Simulation summary

crystal  space group  method  remark  result
Sn2S14P4  I4/mmm, tetragonal  r2SCAN+rVV10  the magnetic order is undecided  magnetic moment 0.1 μB per atom
NiFeHfO5  Pca21  r2SCAN+U+rVV10  -  density ρ 7.14 g/cm3; E_hull (compound itself excluded from the hull) 66 meV per atom